DFT results

* SnTl2As2O6 (space group #164): r2SCAN+rVV10 shifted to the HSE06 gap refractive index at 589 nm (across c) 2.16, refractive index at 589 nm (along c) 2.31
* Rb2MnFeBr6 (rubidium manganese iron bromide) (space group #12): r2SCAN+U+rVV10 shifted to the HSE06 gap refractive index at 589 nm (along b) 1.93, refractive index at 589 nm (at 56° from c) 1.93, refractive index at 589 nm (at 12° from a) 1.96
* C15H10F2O (space group #2): r2SCAN+rVV10 shifted to the HSE06 gap refractive index at 589 nm (at 20° from b) 1.53, refractive index at 589 nm (at 32° from a) 1.99, refractive index at 589 nm (at 24° from c) 2.37
* Tl3Mg2Cl7 (thallium magnesium chloride) (space group #65): r2SCAN+rVV10 shifted to the HSE06 gap refractive index at 589 nm (along a) 2.02, refractive index at 589 nm (along b) 2.00, refractive index at 589 nm (along c) 2.02
* IrPTe (space group #61): r2SCAN shifted to the HSE06 gap refractive index at 589 nm (along a) 4.78, refractive index at 589 nm (along b) 4.53, refractive index at 589 nm (along c) 5.04
* BiSeCl (space group #62): r2SCAN+rVV10 shifted to the HSE06 gap refractive index at 589 nm (along a) 3.12, refractive index at 589 nm (along b) 3.43, refractive index at 589 nm (along c) 3.14
* C16H14ClNO3S (space group #1): r2SCAN+rVV10 shifted to the HSE06 gap refractive index at 589 nm (at 28° from a) 1.56, refractive index at 589 nm (at 38° from b) 1.99, refractive index at 589 nm (at 33° from c) 2.35
* Co2OF3 (space group #74): r2SCAN+U shifted to the HSE06 gap refractive index at 589 nm (along a) 1.93, refractive index at 589 nm (along b) 1.69, refractive index at 589 nm (along c) 2.94
* KCO (space group I4/mmm): r2SCAN shifted to the HSE06 gap refractive index at 589 nm (across c) 1.57, refractive index at 589 nm (along c) 1.99
* SrScO4B (space group #62): r2SCAN shifted to the HSE06 gap refractive index at 589 nm (along a) 1.81, refractive index at 589 nm (along b) 1.79, refractive index at 589 nm (along c) 1.78
* FrSnSb (space group P63mc): r2SCAN+rVV10 shifted to the HSE06 gap refractive index at 589 nm (across c) 4.01, refractive index at 589 nm (along c) 3.11
* YFeW2O8 (yttrium iron tungsten oxide) (space group #2): r2SCAN+U shifted to the HSE06 gap refractive index at 589 nm (at 8° from b) 2.36, refractive index at 589 nm (at 31° from a) 2.43, refractive index at 589 nm (at 37° from c) 2.57
* SrBa2B2S6 (space group #12): r2SCAN+rVV10 shifted to the HSE06 gap refractive index at 589 nm (at 8° from c) 2.03, refractive index at 589 nm (along b) 2.29, refractive index at 589 nm (nearly perpendicular to the bc plane) 2.32
* YBiSe3 (yttrium bismuth selenide) (space group #160): r2SCAN+rVV10 shifted to the HSE06 gap refractive index at 589 nm (across c) 4.08, refractive index at 589 nm (along c) 3.59
* Na2SnSiO7C (space group #11): r2SCAN shifted to the HSE06 gap refractive index at 589 nm (along b) 1.56, refractive index at 589 nm (nearly perpendicular to the bc plane) 1.59, refractive index at 589 nm (at 3° from c) 1.63
* NaCeSn2Cl8 (sodium cerium tin chloride) (space group #2): r2SCAN+U shifted to the HSE06 gap refractive index at 589 nm (at 35° from a) 1.78, refractive index at 589 nm (at 44° from b) 1.81, refractive index at 589 nm (at 29° from c) 1.83
* CoMnCrO4 (cobalt manganese chromium oxide) (space group #91): r2SCAN+U shifted to the HSE06 gap refractive index at 589 nm (across c) 2.52, refractive index at 589 nm (along c) 2.21
* MgSnI4 (magnesium tin iodide) (space group #12): r2SCAN+rVV10 shifted to the HSE06 gap refractive index at 589 nm (at 17° from a) 2.45, refractive index at 589 nm (along b) 2.57, refractive index at 589 nm (at 11° from c) 2.64
* SrCuCrSe3 (space group P21/m): r2SCAN shifted to the HSE06 gap refractive index at 589 nm (at 12° from a) 3.24, refractive index at 589 nm (along b) 3.47, refractive index at 589 nm (at 28° from c) 3.66
* RaTcH9 (radium technetium hydride) (space group #194): r2SCAN shifted to the HSE06 gap refractive index at 589 nm (across c) 1.94, refractive index at 589 nm (along c) 2.00
* Sc2TiTe4 (scandium titanium telluride) (space group #12): r2SCAN+rVV10 shifted to the HSE06 gap refractive index at 589 nm (at 17° from a) 2.94, refractive index at 589 nm (at 13° from b) 3.27, refractive index at 589 nm (at 19° from c) 3.44
* MnCl2·H2O (space group Pnma): r2SCAN+U+rVV10 shifted to the HSE06 gap refractive index at 589 nm (along a) 1.74, refractive index at 589 nm (along b) 1.73, refractive index at 589 nm (along c) 1.72
* K3TcO2C4N4 (space group #2): r2SCAN shifted to the HSE06 gap refractive index at 589 nm (at 54° from c) 1.65, refractive index at 589 nm (at 29° from b) 1.70, refractive index at 589 nm (at 26° from a) 1.89
* ordered Rb0.5K0.5CoBr4 (space group #1): r2SCAN+U+rVV10 shifted to the HSE06 gap refractive index at 589 nm (at 29° from b) 2.30, refractive index at 589 nm (at 39° from a) 2.40, refractive index at 589 nm (at 47° from c) 2.43